DFT results

According to PBEsol on HSE06 geometries, P on N's site next to P on N's site in wurtzite GaN (space group P63mc) (charge +1, spin 1/2, about Cs symmetry) (remark: this charge is never the stable one) has a net spin on all the Ga atoms of 0.17 electrons, a net spin on all the N atoms of 0.35 electrons and a net spin on all the P atoms of 0.48 electrons. According to PBEsol on HSE06 geometries, a P-on-Ga antisite defect in Ga1 P1 (q = -1, S = 1/2, approximately C_3v symmetry) has a net spin on all the Ga atoms of 0.19 electrons and a net spin on all the P atoms of 0.81 electrons.